Simulation summary

crystal & symmetry & case & functional & remark & result \\
\hline
B- and P-doped silica glass with B:P:Si = 3:2:14 (simulated as Si28B6P4O75) & - & one NH3 molecule, site: bottleneck of one cell, ring atoms: 8 Si, 1 B, 2 P, 11 O, center to nearest atom of undisturbed glass: 2.25 Å, closest contact: H–O 2.10 Å & rev-vdW-DF2 on r²SCAN+rVV10 geometries & not checked against measurements; the glass is a bond-switching model; the barrier is only a lower bound for its path; a lower path may be missing & permeation activation energy EP (maximum along the most favorable pathway through the glass, measured from the free gas) 0.21 eV; bottleneck energy of the easiest diffusion path through the glass, relative to the most stable site 1.57 eV \\
gas-phase ion-pair formation e⁻ + ZrCpH → ZrCp⁺ + H⁻ + e⁻ & - & - & r²SCAN-D4//ωB97X-D3(BJ) & not checked against measurements & thermodynamic energy threshold E_thr at 0 K 7.87 eV \\
amorphous oxide of In and Ga in the atomic ratio 1:5 & - & Ga atom (bonded to 5 O; 3.82 Å from the defect) at an O vacancy holding one H (charge -1; as H on metal; the missing O was bonded to 3 Ga; nearest metals Ga at 1.8 Å, Ga at 1.9 Å, Ga at 2.2 Å, Ga at 3.3 Å and Ga at 3.9 Å) & r2SCAN meta-GGA & such values missed their lab check; a learned potential made the glass; metals trap two of the electrons, and in HSE06 such forms are almost never as stable as charge +1 & nuclear quadrupole coupling constant C_Q of ⁷¹Ga -9.8 MHz; EFG asymmetry parameter η 0.77 \\
unfunctionalized a-HfO2 & - & reaction SiMe3(NMe2) → SiMe3* + NMe2* (dissociative adsorption), computational cell spanning 1.19 nm^2 & r²SCAN+rVV10 & one patch of a glass that a learned potential made & E_HOMO − E_vac of the slab before the reaction step -7.09 eV; slab ε_LUMO referenced to the vacuum level (before reaction) -2.84 eV; change in the cell's outward dipole (with the products adsorbed, from the surface before the step) 0.25 e Å \\
diamond cubic Si & Fd-3m & O on Si's site, charge -1, 1 unpaired electron, O relaxed off the site, like an interstitial beside a vacancy, no free-carrier scattering, 1e20 defects/cm³ & HSE06 (partly with r²SCAN force constants) + T-matrix and Boltzmann transport & the same calculation in r2SCAN missed its lab check on dopants that give free carriers; leaves out scattering by the defect's spin or reorientation; from a small supercell, whose images affect the defect strongly & reduction in lattice thermal conductivity at 300 K 62 %; 300 K thermal resistivity rise due to defects 9.3 m K/kW \\
amorphous InGaZnO4 (cooled at 3 K/ps) & - & O atom (bonded to 1 In, 1 Ga and 1 Zn; 3.66 Å from the defect) at an O vacancy holding one H (charge +1; as H on metal; the missing O was bonded to 2 In, 1 Ga and 1 Zn; nearest metals Ga at 1.6 Å, Zn at 2.0 Å, In at 2.2 Å, In at 2.6 Å and Zn at 3.3 Å) & r2SCAN meta-GGA & not checked against measurements; a learned potential made the glass; without the cell's charged background, about 0.2 eV higher per unit of positive charge; with the core hole its sign may differ & initial-state oxygen 1s core-electron binding energy minus its mean value in the film without defects 0.01 eV; initial-state oxygen 1s core-electron binding energy minus that of the same atom without the defect -0.11 eV \\
gas-phase reaction Ti(NEtMe)4 + H2 → TiH(NEtMe)3 + HNEtMe & - & - & ωB97M-V//PBE0-D3(BJ) & not checked against measurements & ΔrH(298 K) 79.7 kJ mol⁻¹; reaction Gibbs energy, ΔrG, at T = 298 K and p = 1 bar 64 kJ mol⁻¹; reaction Gibbs energy, ΔrG, at T = 500 K and p = 1 bar 52 kJ mol⁻¹; reaction Gibbs energy, ΔrG, at T = 700 K and p = 1 bar 40 kJ mol⁻¹ \\
a Ge dangling bond (backed by two Si and one Ge) near the interface of SiO2 on relaxed Si0.5Ge0.5(001) & - & 0.9 Å into the Si0.5Ge0.5 from interface 1 & HSE06 hybrid DFT & one site in one model; one charge is only metastable; this method failed its lab check on Si and SiC & Et − Ev (+1/0), Si0.5Ge0.5 -0.40 eV \\
gas-phase dissociation InMeBr2⁺ → InBr2⁺ + CH3 & - & - & ωB97M-V//ωB97X-D3(BJ) & not checked against measurements & D(0 K) 0.89 eV \\
cubic ZrHg3 & Pm-3m, cubic & r2SCAN-relaxed structure & r²SCAN+SOC + Boltzmann transport with a constant mean free path & not checked against measurements; the lattice has imaginary phonons at 295 K in one or more functionals & transverse orbital magnetoresistance Δρ/ρ at Bλ = 100 T nm (averaged over three axes) 0.78 %; transverse orbital magnetoresistance Δρ/ρ at Bλ = 1000 T nm (averaged over three axes) 27 %; longitudinal orbital MR (three-axis average, field × mean free path = 100 T nm) 0.35 %; longitudinal orbital MR (three-axis average, field × mean free path = 1000 T nm) 11 % \\
theta-copper dialuminide & I4/mcm, tetragonal & S incorporated on the Al sublattice & r2SCAN meta-GGA & not checked against measurements & relaxation volume 1.5 Å3; strain derivative of the formation energy under tensile biaxial strain in the (001) plane 59 meV/%; ∂E_form/∂ε for [100] uniaxial loading with free lateral relaxation, tensile strain positive 19 meV/% \\
H at an interstitial site in amorphous In-Ga-Zn oxide (In:Ga:Zn = 2:1:3 at. ratio) & - & sample average, EF set to the CBM, μ = ½E(H2) & HSE06 hybrid DFT & a learned potential made the glass; not checked against measurements & E_form (q = +1, most stable site) -1.27 eV; formation energy E_f at the most favorable site for charge -1, with the -1 state restricted to the hydride 0.73 eV \\
sublimation Al2(dmae)2(Me)4(s) → Al2(dmae)2(Me)4(g) & - & molecular crystal, space group Pccn, 4 formula units per primitive cell, hypothetical packing copied from the In analogue & PBE0-D4//rev-vdW-DF2 & the same calculation in rev-vdW-DF2 missed its lab check on differences between like compounds & ΔE_sub (static, no vibrations) 105.1 kJ mol⁻¹; solid-to-gas enthalpy change at 298 K 100.4 kJ mol⁻¹; D4 contribution to ΔE_sub (static) 107.7 kJ mol⁻¹ \\
antipolar orthorhombic (Pbca) Hf0.25Zr0.75O2 with uncompensated vacancies on 4.69% of the O sites & - & stress-free, one quasi-random Zr24Hf8O61 cell & r²SCAN+rVV10 & not checked against measurements & shortest edge length of the pseudo-cubic unit cell 5.025 Å; intermediate pseudocubic lattice parameter 5.043 Å; length of the longest pseudocubic cell edge 5.250 Å \\
Pca2_1 HfO2:Y with 6.25% Y on the cation sublattice and 1.56% compensating plus 1.56% uncompensated V_O on the O sublattice & - & stress-free, one Hf30Y2O62 SQS, homogeneous ferroelectric reversal along the tetragonal-mediated path & r2SCAN meta-GGA & not checked against measurements & transition-state energy for polarization switching, relative to the initial polar state 72.4 meV per formula unit; end-point energy difference of the switching path (final minus initial) at fixed dopant arrangement 26.0 meV per formula unit; spontaneous polarization Ps (half the switched charge along c) 47.6 μC/cm2 \\
appearance of F⁺ from gaseous HfFCl3 under electron impact (co-products: HfCl3 + 2 e⁻) & - & - & PBE0-D3(BJ)//ωB97X-D3(BJ) & not checked against measurements & thermodynamic energy threshold E_thr at 0 K 24.14 eV \\
interface formed by two C54-structured TiSi2 (001) surfaces separated by a layer of nitrogen (3.4 atoms/nm²) & - & layers listed bottom to top, close-packed rows aligned, a < b < c setting & r2SCAN meta-GGA & an idealized interface & mean Bader partial charge of N in the interlayer -2.22 e; shortest N-Si contact 1.74 Å; shortest N-Ti contact 1.95 Å \\
perovskite SrTiO3 with 1 Zr for Ti in 4 formula units & - & (001) film clamped to the lattice of SrVO3, space group P4, pseudocubic axes a ≤ b, single domain at 0 K and fixed strain & r²SCAN+rVV10 with PBEsol's Born charges and ε∞ & this method missed its lab check; for one orientation of the dopants; the cell is polar, so this may be a frozen ferroelectric's response; r2SCAN+rVV10 missed a lab check of how strain shifts anatase's soft mode; omits the quantum motion that keeps real SrTiO3 non-polar & P_ind normal to the film (E = 1 MV/cm, softer sense) 3.74 μC/cm2; stored energy density at an out-of-plane field of 1 MV/cm in the softer direction 1.86 J/cm³ \\
Pt substituting for one Si atom at a depth of 1.9 Å in Si-terminated TaSi2(10-12) & - & - & BEEF-vdW on rescaled rev-vdW-DF2 geometries & the same calculation in rev-vdW-DF2 missed its lab check on pure metals & Pt_Si defect formation energy with chemical potentials from solid Pt and solid Si 0.70 eV; energy change on moving the impurity to this site from an equivalent site 4.2 Å below the surface -0.34 eV \\
AlMe2Cl adsorbed on AlN(10-10), with one NH2 on each top Al and one H on each top N & - & undissociated, 1.08 molecules/nm² & RPBE-D3//r²SCAN+rVV10 & not checked against measurements; counts from the monomer, though the vapour can be largely dimers & Ead (negative values indicate attraction to the surface) -1.65 eV \\
CoCl2(10-14) & - & reaction Co(Me2amd)* + Cl* → Co vacancy + CoCl(Me2amd)(g) (Me2amd = N,N'-dimethylacetamidinate) at a top Co atom (originally bonded to 5 Cl), 1.49 nm² cell & RPBE//r²SCAN+rVV10 & not checked against measurements; another spin state is close in energy & energy change on desorption of the etch product 0.36 eV \\
cleavage of the Zn–O bond of the Zn(OH)(H2O)2–OZn(OH)(H2O)2 cluster by NH3 in aqueous solution (model of In, Ga, Zn or Sn oxide, e.g. IGZO or ITO) & - & 3 extra explicit H2O, [etchant] = 1 M, incoming ligand coordinates to the metal first & PBE0-D3(BJ)/SMD//B3LYP-D4 & this method missed its lab check; the metal has fewer neighbors than in many solids, so may react far more easily than its film; the metal may hold too few waters; ωB97M-V's barriers on metals are below measured ones; forms with a further bridge, which can be much lower, were left out & Gibbs free energy barrier at 25 °C (largest rise from the reactants or any preceding minimum) 38.8 kJ mol⁻¹; common logarithm of the transition-state theory (TST) rate per bond per second in 1 molar etchant at 25 °C 6.0 \\
H3PO4-assisted hydrolysis of the Si–N bond in the silicon nitride cluster model Si(NH2)(OH)2-N(SiH3)2 in aqueous solution & - & with 3 extra explicit water molecules and 1 M etchant, via an associative route & r²SCAN-D4/SMD//B3LYP-D4 & this method missed its lab check; ωB97M-V's Si-N barriers are far below those from measured etch rates & Gibbs free energy barrier at 25 °C (largest rise from the reactants or any preceding minimum) 33.2 kJ mol⁻¹; common logarithm of the transition-state theory (TST) rate per bond per second in 1 molar etchant at 25 °C 7.0 \\
the reaction Al(CH3CH(CH2)CH3)2I* → Al(CH3CH(CH2)CH3)2* + I* on Al-terminated Al3Ta(110) & - & - & RPBE//rev-vdW-DF2 & a lower path, on which other bonds change too, may exist & activation energy (Ea) relative to the adsorbed reactant state 0.61 eV; transition-state energy referenced to the vapor-phase reactant 0.38 eV \\